DFT results

| Compound | Space group | Theory | Result |
|---|---|---|---|
| orthorhombic Th3B2N3 | No. 65 | r²SCAN | B–N nearest-neighbor distance 1.51 Å; Th–N nearest-neighbor distance 2.43 Å |
| YSb5O12 | R-3m | r²SCAN | Sb–O nearest-neighbor distance 1.97 Å; Y–O nearest-neighbor distance 2.60 Å |
| scheelite-type potassium tetraoxoruthenate(VII) | - | r²SCAN | effective mass of holes in the a–b plane 16 m₀ |
| VRuRh | P63/mmc | r²SCAN | mean interband ε″ (800–2500 nm) 40 |